Simulation summary

| Formula | Case | Theory | Remark | ²⁹Si principal hyperfine coupling constant (smallest in magnitude) [MHz] | Median-magnitude eigenvalue of A(²⁹Si) [MHz] | ²⁹Si principal hyperfine coupling constant of largest magnitude [MHz] |
|---|---|---|---|---|---|---|
| elemental silicon (Si) | (Au_{Si}–Cᵢ) defect complex, charge 0, spin 3/2, about Cs symmetry, nucleus: Si with 4 Si at 2.34 to 2.36 Å, 3.2 Å from the atom with the most spin, mean of 2 alike | HSE | a state with opposed spins is lower; the ground state is unsure; the isotropic part lacks core polarization | -10.2 | -10.5 | -14.7 |